DFT results

[SevenNet-0 (machine-learned potential)] TiPt4 (space group R-3m): bulk elastic modulus = 155 GPa
[PBEsol] ordered CaSi₀.₅Ge₀.₅O₃ (space group #166), 2 + 2 superlattice: electron band mass = 0.30 m_e
[PBEsol+DMFT] CoNiSi (space group Pnma): computed VBM–CBM gap = 0.0 eV
[r²SCAN+D3(BJ)] BSe, 2D sheet, two layers, turned 180°, Se over a hollow: electron affinity (EA) = 3.0 eV
[SevenNet-l3i5 (machine-learned potential)] NbVC₂ (space group #59), 4 + 4 superlattice: formation energy = -0.5 eV per atom
[G0W0+BSE] YBiO₃ (space group #156), 1 + 1 superlattice: BSE refractive index at 589 nm = 2.461
[PBEsol] PtCo₄ (space group #87): average volume per atom = 11 Å3/atom
[PBEsol+SOC] TiSe (space group #187): N(E) within ~0.4 eV of EF = 0.409 states/eV per atom